Computed values

- GeTe in P3m1, ultrathin sheet, 3L: r2SCAN+rVV10 (remark: doubtful) conduction band minimum below the vacuum level 4.41 eV; vs observed: GeTe (R3m): electron affinity 4.2 eV (2e+20 carriers per cm³, from Al-Al2O3-GeTe junction, tunnelling)
- (10-10) RbNiBr3 surface in P6_3/mmc, 18.8 Å thin film: r2SCAN+rVV10 (remark: not the ground state) conduction band minimum below the vacuum level 3.67 eV
- SnPt3S2Se6 in Pm, ultrathin sheet, 2L: r2SCAN+D3(BJ)+SOC (remark: doubtful) conduction band minimum below the vacuum level 4.93 eV
- InAsS3, sheet: HSEsol conduction band minimum below the vacuum level 4.52 eV
- (11-20) Li4ZnN2 surface in R-3m, 7.2 Å thin film: DFT (LDA) conduction band minimum below the vacuum level 2.67 eV
- (110) NaAuC2 surface in P4/mmm, 5.3 Å thin film: DFT-r2SCAN conduction band minimum below the vacuum level 3.42 eV
- (010) Rb2CdZn2S4 surface in C2/m, 3.9 Å thin film: DFT-HSE06 conduction band minimum below the vacuum level 1.51 eV
- ordered Hf0.6Zr0.4Se2 in C2/m, ultrathin sheet, layer number N = 1: rev-vdW-DF2 conduction band minimum below the vacuum level 5.27 eV
- (010) CsMgTlTe2 surface in C2/m, 7.0 Å thin film: DFT-HSE06 conduction band minimum below the vacuum level 2.06 eV
- Sr3AsSb in Pmmn, (100) surface, 7.1 Å film: DFT-PBEsol conduction band minimum below the vacuum level 3.67 eV
- PdPS in Pbcn, sheet, 1 layer: rVV10 conduction band minimum below the vacuum level 4.79 eV
- CuSO4, Vac_O^0 (2-fold site) in a sheet, simulation box of 24 atoms: TM (remark: doubtful) conduction band minimum below the vacuum level 6.58 eV
- SbBO3, P_Sb in a sheet, 1 out of 6: DFT-PBEsol (remark: doubtful) conduction band minimum below the vacuum level 2.60 eV
- In2Te3 in C2/m, ultrathin sheet, layer number N = 1: optPBE-vdW conduction band minimum below the vacuum level 4.28 eV
- TiGeTe4 in Cmc2_1, ultrathin sheet, layer number N = 1: HISS+SOC conduction band minimum below the vacuum level 3.92 eV
- (001) CaV2O6 surface in C2/c, 11.1 Å thin film: DFT-r2SCAN conduction band minimum below the vacuum level 4.09 eV
- (311) fluorite CaF2 surface, 11.5 Å thin film: DFT-r2SCAN conduction band minimum below the vacuum level 1.08 eV
- (100) RaPo3 surface in P4/mbm, 16.5 Å thin film: DFT-HSE06 conduction band minimum below the vacuum level 3.93 eV
- (001) SrSeO3 surface in P2_1/m, 12.5 Å thin film: DFT-r2SCAN conduction band minimum below the vacuum level 1.68 eV
- (010) K2PdS2 surface in Cmc2_1, 17.2 Å thin film: r2SCAN+SOC conduction band minimum below the vacuum level 2.75 eV
- NiAs-type BaO in P63/mmc, (11-20) surface, 11.2 Å film: HSEsol conduction band minimum below the vacuum level 0.60 eV; vs observed: BaO (Fm-3m): electron affinity 1 eV
- ScAlO3, thin film exposing the (010) face, ~8 Å thick, indexed on the ordered crystal's axes, outermost Sc replaced by In: DFT-r2SCAN conduction band minimum below the vacuum level 3.86 eV
- BiSb3SeTe5, ultrathin sheet: DFT (LDA) (remark: doubtful) conduction band minimum below the vacuum level 4.55 eV
- Sb2S3, ultrathin sheet: HSE06@PBE conduction band minimum below the vacuum level 3.91 eV
- GdS2 in P21/c, (001) surface, 15.5 Å film: DFT-HSE06 conduction band minimum below the vacuum level 3.79 eV
- ZnVO3 in Cmcm, (010) surface, 20.3 Å film: DFT-HSE06 conduction band minimum below the vacuum level 3.83 eV
- LaH2Cl in R-3m, sheet, 3 layers: HISS conduction band minimum below the vacuum level 3.40 eV
- PtPdTe2Se2 in Pc, (010) surface, 6.5 Å film: rVV10 conduction band minimum below the vacuum level 4.82 eV
- (001) CsAgS3 surface in C2/c, 10.3 Å thin film: DFT-PBEsol conduction band minimum below the vacuum level 3.16 eV
- InGeS3, ultrathin sheet: DFT-r2SCAN conduction band minimum below the vacuum level 4.74 eV
- (11-20) Rb2NaIrCl6 surface in P-3m1, 14.0 Å thin film: DFT-PBEsol conduction band minimum below the vacuum level 3.50 eV
- SbInSeTe2 in R3m, ultrathin sheet, 2L: PBE0@PBE (remark: doubtful) conduction band minimum below the vacuum level 3.83 eV